rock-salt NbC, lead atom occupying a niobium lattice site, 1 in 16; MACE-MPA-0 (machine-learned potential); substitution energy E_sub 6.21 eV
W2Mo5 intermetallic (No. 139), neutral molybdenum vacancy defect (next to 4 Mo and 4 W), 35-atom cell, W-rich; r2SCAN+D3(BJ); E_form 3.62 eV
francium rubidium silver antimonide FrRb2Ag3Sb2 (No. 166), neutral francium-on-rubidium antisite defect, 32-atom cell, from the pure elements; r2SCAN; E_form 0.20 eV
In3AlSb4 (Amm2), neutral In vacancy (site 2 of 2), 32-atom cell, from the pure elements; PBEsol (remark: doubtful); E_form 2.17 eV